Within transition-state theory on r2SCAN+rVV10, tricarbonyl(trimethylenemethane)ruthenium adsorbed on a full inhibitor layer of butylphosphonic acid (bound by BuPO3H2 → PC4H10O3* + ½ H2; 5.7 per nm²), less one molecule per cell, on clean (0001) surface of ruthenium (1.57 nm² slab cell, gas phase at 10 Pa) (remark: not checked against measurements; the reference layer relaxed to a lower form; with estimated vibrations) is found to have a log10 of the equilibrium fractional coverage by the intact molecule at 250 °C, ignoring reactions of -9.8.

Within transition-state theory on rev-vdW-DF2//r2SCAN+rVV10, Mo(CO)6 adsorbed on a full inhibitor layer of pivalic acid (bound by tBuCOOH + NH2* → C5H9O2* + NH3; 3.4 per nm²), less one molecule per cell, on amorphous Si$_3$N$_4$ with 4.3 NH$_2$ and 4.3 NH per 100 Å² of surface (1.16 nm² slab cell, gas phase at 10 Pa) (remark: not checked against measurements; one patch of a glass that a learned potential made; the slab has a lower form; with estimated vibrations) is found to have a log10 of the equilibrium fractional coverage by the intact molecule at 250 °C, ignoring reactions of -8.4.

Within transition-state theory on optB88-vdW//r2SCAN+rVV10, diethyl sulfide adsorbed on amorphous SiO$_2$ film surface with an areal OH density of 4.1/nm² (1.45 nm² slab cell, gas phase at 10 Pa) (remark: not checked against measurements; one patch of a glass that a learned potential made; the slab has a lower form) is found to have a log10 of the equilibrium fractional coverage by the intact molecule at 250 °C, ignoring reactions of -1.5.

Mo(C6H6)2 adsorbed on a full inhibitor layer of butanethiol (bound by BuSH → C4H9S* + ½ H2; 5.6 per nm²), less one molecule per cell, on clean (100) surface of TiN (1.78 nm² slab cell, gas phase at 10 Pa) was studied in transition-state theory on rev-vdW-DF2//r2SCAN+rVV10 (remark: not checked against measurements; a structure isn't fully relaxed; the reference layer relaxed to a lower form; with estimated vibrations), where its log10 of the equilibrium fractional coverage by the intact molecule at 250 °C, ignoring reactions equals -8.3.

1,3-dimethylimidazol-2-ylidene adsorbed on amorphous Al$_2$O$_3$ film surface with an areal OH density of 7.2/nm² (1.11 nm² slab cell, gas phase at 10 Pa) was studied in transition-state theory on HSE06-D3(BJ)//r2SCAN+rVV10 (remark: not checked against measurements; one patch of a glass that a learned potential made; the slab has a lower form), where its log10 of the equilibrium fractional coverage by the intact molecule at 250 °C, ignoring reactions equals 0.0.

MoO2Cl2 adsorbed on a full inhibitor layer of aniline (bound by aniline → C6H6N* + ½ H2; 2.0 per nm²), less one molecule per cell, on bare W(110) (1.48 nm² cell, gas at 10 Pa) was studied in transition-state theory on optB88-vdW//r2SCAN+rVV10 (remark: not checked against measurements; with estimated vibrations), where its log10 of the equilibrium fractional coverage by the intact molecule at 400 °C, ignoring reactions equals 0.0.

Within transition-state theory on optB88-vdW//r2SCAN+rVV10, bis(cyclopentadienyl)dimethylhafnium adsorbed on a full inhibitor layer of (dimethylamino)trimethylsilane (bound by SiMe3(NMe2) + H* → SiC3H9* + C2H7N; 2.5 per nm²), less one molecule per cell, on amorphous HfO2 with 6.7 OH per nm² (1.19 nm² cell, gas at 10 Pa) (remark: not checked against measurements; one patch of a glass that a learned potential made; with estimated vibrations) is found to have a log10 of the equilibrium fractional coverage by the intact molecule at 250 °C, ignoring reactions of -2.5.

MoCl5 adsorbed on a full inhibitor layer of trichloro(propyl)silane (bound by Si(nPr)Cl3 → SiC3H7* + 3 Cl*; 2.0 per nm²), less one molecule per cell, on bare Mo(110) (1.54 nm² cell, gas at 10 Pa) was studied in transition-state theory on rev-vdW-DF2//r2SCAN+rVV10 (remark: not checked against measurements; its electronic state is in doubt; the inhibitors move aside, over an unknown barrier; the reference layer relaxed to a lower form; with estimated vibrations), where its log10 of the equilibrium fractional coverage by the intact molecule at 400 °C, ignoring reactions equals 0.0.